Computed values

r²SCAN+U predicts that Ra2AcUO6 in Fm-3m has an atomic volume of 19.3 A^3/atom. r²SCAN gives K2Al2O(OH)6 in Aea2 a rigidity modulus of 16.3 GPa, a modulus of elasticity in tension of 42.1 GPa, a Poisson ratio of 0.29, a mass density of 2.19 g/cm3, a hydrostatic bulk modulus of 33.5 GPa and a universal anisotropy index A^U of 1.4. As measured, K2Al2O(OH)6 (phase not stated) has a density of 2.13 g/cm³ (298 K).